Q: What does r²SCAN+rVV10 give for tetrakis(ethylmethylamido)hafnium adsorbed on a full inhibitor layer of acetylacetone (enol) (bound by Hacac + NH2* → C5H7O2* + NH3; 3.4 per nm²), less one molecule per cell, on non-crystalline Si3N4 with 4.3 surface NH2 and 4.3 surface NH per square nanometer (1.16 nm² periodic slab model) (remark: crowded by its periodic images; one patch of a glass that a learned potential made; the slab has a lower form)?
A: The d_min(Hf_molecule–O_inhibitor) is 2.30 Å, the vertical distance of the precursor's Hf above the undisturbed layer's highest heavy atom is 2.4 Å and the net QTAIM (Bader) charge of the adsorbed species is 0.01 e.